Computed values

| formula | symmetry | functional | result |
|---|---|---|---|
| Ni3Ge | Fm-3m | DFT-r2SCAN | average volume per atom 11.1 A^3/atom |
| ordered K₀.₂₅Na₀.₅Li₀.₂₅H | Cmcm | DFT-r2SCAN | electron effective mass 0.62 m_e |
| CrFeIr | P-6m2 | DFT-r2SCAN | interband part of Im ε(ω) at a photon energy of 3 eV 29; interband part of Im ε(ω) at a photon energy of 5 eV 9.3 |
| Al₂Ga₃Hf₃ | Cmcm | DFT-r2SCAN | DOS at E_F 0.31 per eV per atom |
| monoclinic CuF₂ | - | r²SCAN shifted to the HSE06 gap | refractive index in the long-wavelength limit 1.62; optical dielectric constant 2.62; real refractive index (589 nm) 1.64; long-wavelength birefringence 0.115; birefringence at 589 nm 0.125; constringence 32 |
| GaZr4S8 | F-43m | DFT-r2SCAN | volume-normalized absorption cross section of a small nanosphere in water (400–700 nm) 6.6 μm²/μm³; volume-normalized absorption cross section of a small nanosphere in water (700–1350 nm) 21 μm²/μm³ |
| RhRu₂V₃ | P4/mmm | DFT-r2SCAN | interband part of Im ε(ω) at a photon energy of 0.5 eV 88; interband part of Im ε(ω) at a photon energy of 0.75 eV 55; interband part of Im ε(ω) at a photon energy of 1 eV 41; interband part of Im ε(ω) at a photon energy of 1.25 eV 32; interband part of Im ε(ω) at a photon energy of 1.5 eV 31; interband part of Im ε(ω) at a photon energy of 2 eV 29 |
| CsPdRbSe₂ | Imm2 | r²SCAN+rVV10 shifted to the HSE06 gap | refractive index in the long-wavelength limit 2.38; optical dielectric constant 5.68; real refractive index (589 nm) 2.66; long-wavelength birefringence 0.672; birefringence at 589 nm 1.037; direct absorption onset at α = 1 μm⁻¹ 2.56 eV |
| Cl₈Li₂ReTl | P1̄ | r²SCAN+rVV10 | saturation magnetization 0.081 T |
| Cl₆LiNbTl | P3̄1c | DFT-HSE06 | computed bandgap 1.49 eV |
| HgC₂NH₂I₂ | P1̄ | r²SCAN+rVV10 shifted to the HSE06 gap | refractive index in the long-wavelength limit 2.05; optical dielectric constant 4.18; real refractive index (589 nm) 2.13; long-wavelength birefringence 0.370; birefringence at 589 nm 0.433; constringence 16 |
| ordered Rb₀.₅K₁.₅CdSn | Pm | DFT-r2SCAN | electric field gradient (EFG) V_zz at rubidium nuclei -2.49 ×10²¹ V/m²; electric field gradient asymmetry η at the rubidium nucleus 0.43; Rb quadrupolar coupling magnitude 8.05 MHz; highest Rb NQR frequency 4.15 MHz; electric field gradient (EFG) V_zz at cadmium nuclei -24.5 ×10²¹ V/m²; electric field gradient asymmetry η at the cadmium nucleus 0.19 |